Q: What does TASK give for an O vacancy near the interface of SiO2 on the ±c polar faces of 4H-SiC (d = 2.6 Å into a-SiO2 from interface 1, 4H-SiC(0001) Si face / a-SiO2, 2 Si nearest neighbors) (remark: one site in one model; one charge is only metastable; the carrier is trapped on other atoms nearby; the same calculation in HSE06 missed its lab check)?
A: The Fermi level above the 4H-SiC VBM at which charge states +1 and 0 have equal formation energy is -0.26 eV.